Simulation summary

- monoclinic Al2S3 (C2/m, No. 12), -3% biaxial strain in the (001) plane: HSE06+D3(BJ) (remark: without LO-TO splitting) highest phonon wavenumber at q = 0 (without LO–TO splitting) 587 cm^-1
- tetragonal ordered ZnS0.75Se0.25 (P-4m2, No. 115), at 4 GPa: Stillinger-Weber (force field) (remark: without LO-TO splitting) highest phonon wavenumber at q = 0 (without LO–TO splitting) 481 cm^-1
- rhombohedral MgAl2TiO6 (R3, No. 146): HSE06 hybrid DFT (remark: without LO-TO splitting) highest phonon wavenumber at q = 0 (without LO–TO splitting) 735 cm^-1
- monoclinic ordered GeS0.25Se0.25Te0.5 (Pm, No. 6): r2SCAN+rVV10 (remark: without LO-TO splitting) highest phonon wavenumber at q = 0 (without LO–TO splitting) 303 cm^-1